DFT results

Si(100)-(2×1), with one H on each dimer atom, after adsorbing 2.5 HCl per nm², removal of one surface atom as SiCl2(g), 1.18 nm² cell / r2SCAN+rVV10 (remark: not checked against measurements; a rebuilt layer, which a real surface needn't reach; an upper bound) / removal energy at the easiest site found, with any ligands taken from the surface: 2.09 eV
hydroxylated bixbyite In2O3(111), with 3.4 bridging OH per nm², after adsorbing 2.3 HCl per nm², removal of one surface atom as H2O(g), 1.78 nm² cell / r2SCAN+rVV10 (remark: not checked against measurements; a rebuilt layer, which a real surface needn't reach; an upper bound) / removal energy at the easiest site found, with any ligands taken from the surface: 1.03 eV
a-HfO2 (initially 6.7 OH/nm²) with 3.3 OH/nm² replaced by F, removal of one surface atom as HfF4(g), 1.20 nm² surface cell / HSE06//r2SCAN+rVV10 (remark: not checked against measurements; a rebuilt layer, which a real surface needn't reach; an upper bound; one patch of a glass that a learned potential made) / removal energy at the easiest site found, with any ligands taken from the surface: 4.41 eV
uncovered Au(100) surface, removal of one surface atom as Au(g), 1.34 nm² surface cell / r2SCAN+rVV10 (remark: not checked against measurements; an upper bound) / removal energy at the easiest site found, with any ligands taken from the surface: 4.23 eV
initially clean monoclinic ZrO2(-111) with 5.3 O per nm² each replaced by 2 Br, removal of one surface atom as ZrBr4(g), 1.33 nm² surface cell / r2SCAN+rVV10 (remark: not checked against measurements; a rebuilt layer, which a real surface needn't reach; an upper bound) / removal energy at the easiest site found, with any ligands taken from the surface: 3.34 eV
F-adsorbed Mo(110) (θ = 28.6 F/nm², initially adsorbate-free surface), removal of one surface atom as MoF4(g), 0.84 nm² surface cell / r2SCAN+rVV10 (remark: not checked against measurements; a rebuilt layer, which a real surface needn't reach; an upper bound) / removal energy at the easiest site found, with any ligands taken from the surface: 2.79 eV
RuAl(110) surface carrying 12.0 adsorbed fluorine atoms per nm², with no adsorbates beforehand, removal of one surface atom as AlF3(g), 1.00 nm² surface cell / r2SCAN+rVV10 (remark: not checked against measurements; a rebuilt layer, which a real surface needn't reach; an upper bound; r2SCAN+rVV10's magnetism here may be an artefact) / removal energy at the easiest site found, with any ligands taken from the surface: 3.64 eV
Si0.5Ge0.5(100)-(2×1):H surface (one H on each dimer atom) with 6.5 O per nm² then adsorbed, removal of one surface atom as GeH(g), 1.23 nm² surface cell / rev-vdW-DF2//r2SCAN+rVV10 (remark: not checked against measurements; a rebuilt layer, which a real surface needn't reach; an upper bound; one random arrangement of the alloy) / removal energy at the easiest site found, with any ligands taken from the surface: 4.45 eV
otherwise clean, siloxane-terminated (0001) surface of α-quartz SiO2 at an adsorbed HCl coverage of 3.5 nm⁻², removal of one surface atom as H2O(g), 1.44 nm² surface cell / r2SCAN+rVV10 (remark: not checked against measurements; a rebuilt layer, which a real surface needn't reach; an upper bound) / removal energy at the easiest site found, with any ligands taken from the surface: 1.46 eV
Y2O3(111) (bixbyite phase, hydroxylated, 3.1 μ-OH/nm²) + 1.0 adsorbed HF/nm², removal of one surface atom as H2O(g), 1.94 nm² surface cell / RPBE//r2SCAN+rVV10 (remark: not checked against measurements; an upper bound) / removal energy at the easiest site found, with any ligands taken from the surface: 0.79 eV
H-adsorbed Pd(111) (θ = 15.3 H/nm², initially adsorbate-free surface), removal of one surface atom as Pd(g), 0.79 nm² surface cell / RPBE//r2SCAN+rVV10 (remark: not checked against measurements; an upper bound; its electronic state is in doubt; r2SCAN+rVV10's magnetism here may be an artefact) / removal energy at the easiest site found, with any ligands taken from the surface: 4.02 eV
F-adsorbed W(110) (θ = 1.2 F/nm², initially adsorbate-free surface), removal of one surface atom as W(g), 0.85 nm² surface cell / RPBE//r2SCAN+rVV10 (remark: not checked against measurements; an upper bound) / removal energy at the easiest site found, with any ligands taken from the surface: 8.83 eV